Simulation summary

orthorhombic PtRuNb$_{14}$ (Cmmm), neutral Pt on the Nb site (site 2 of 6), 32-atom cell, from the pure elements | r²SCAN-L (remark: doubtful: it includes the strain energy of another functional's geometry) | formation energy E$_{f}$ -1.48 eV
orthorhombic Zr$_{2}$Mn$_{2}$AgLiS$_{8}$ (Imm2) | r2SCAN (remark: not the ground state) | volumetric mass density 3.833 g/cm3 | mean distance to the closest neighbouring atom 2.441 Å | a 7.443 Å | lattice parameter b 7.549 Å | unit-cell edge length c 10.23 Å | Li–neighbour distance averaged over the 4 closest atoms 2.415 Å
BaMgAuAg (R3m) | PET-MAD-S 1.6 (machine-learned potential) (remark: without LO-TO splitting) | highest phonon wavenumber at q = 0 (without LO–TO splitting) 237 1/cm
triclinic Pt$_{8}$Sr$_{2}$SbP$_{11}$ (P1) | TPSS (remark: doubtful: it includes the strain energy of another functional's geometry) | formation enthalpy -0.68 eV/atom
tetragonal U$_{4}$N$_{4}$I$_{3}$Cl (I4mm) | PBEsol (remark: doubtful) | computed bandgap energy 0.00 eV
orthorhombic NiV$_{2}$Ta (Ama2) | BLYP (remark: doubtful: it includes the strain energy of another functional's geometry) | formation enthalpy -0.07 eV/atom
BaAu3Bi3 (P63/m), neutral Ba-on-Bi antisite, 28-atom cell, from the pure elements | HSE06 (remark: doubtful: it includes the strain energy of another functional's geometry) | formation energy E$_{f}$ -1.78 eV
trigonal AlIn$_{3}$N$_{3}$As (P3m1), S dopant on an As site, 1 in 4 | optB86b-vdW (remark: doubtful: it includes the strain energy of another functional's geometry) | substitutional energy -1.77 eV
(100)-oriented tetragonal Nb$_{3}$Si$_{2}$ surface (P4/mbm), 6.7 Å film | r²SCAN+SOC | electronic DOS in a window of about ±0.2 eV centered on the Fermi energy 0.979 states/eV per atom
trigonal Lu$_{2}$Y$_{2}$La$_{2}$O$_{9}$ (P$\bar{3}$m1), Sc dopant on an Y site, 1 in 6 | r²SCAN+D3(BJ)-ATM | substitutional energy 0.59 eV
monoclinic ZnMg$_{3}$Ca (P2$_{1}$/m) | HSE06 | electronic DOS in a window of about ±0.2 eV centered on the Fermi energy 0.425 states/eV per atom
trigonal NbTiSi (P31m), W dopant on a Ti site, 1 in 9 | HISS | electronic DOS in a window of about ±0.4 eV centered on the Fermi energy 0.450 states/eV per atom
orthorhombic Nb$_{5}$Te (Cmmm), neutral vacancy on the Nb sublattice (site 3 of 3), 24-atom cell | HSE06 | electronic DOS in a window of about ±0.4 eV centered on the Fermi energy 0.620 states/eV per atom
hexagonal Ru$_{6}$Ta$_{7}$B$_{8}$ (P6/m), Ga dopant on a B site (6-fold site), 1 in 16 | MS-B86bl | electronic DOS in a window of about ±0.4 eV centered on the Fermi energy 0.411 states/eV per atom
rhombohedral Cu$_{3}$Co$_{3}$W$_{2}$ (R32) | TASK | electronic DOS in a window of about ±0.4 eV centered on the Fermi energy 0.579 states/eV per atom
rhombohedral PdNa$_{2}$Cl$_{6}$ (R$\bar{3}$), 2D sheet, 1 layer | HSE06+D3 | computed minimum direct band gap 3.225 eV